{"compound": "distorted cubic TaN(100), bare, with adsorbed NH", "system": "coverage 0.65 per nm², intact", "method": "r2SCAN+rVV10", "remark": "the thin slab distorts; the surface is metastable, as it has a lower form", "shortest bond from adsorbate N to surface Ta [Å]": 1.76, "largest adsorption-induced change in N-H bond length [Å]": -0.033}